Computed values

Within HSE06 on r²SCAN geometries, an O atom (bonded to 1 In, 1 Ga and 1 Zn at 1.85 to 2.10 Å) in low-density a-InGaZnO₄ (ρ = 5.53 g/cm³) (quenched sample no. 4, free of defects) (remark: such values missed their lab check; a learned potential made the glass) is found to have a C_Q (e²qQ/h) of ¹⁷O of 5.06 MHz.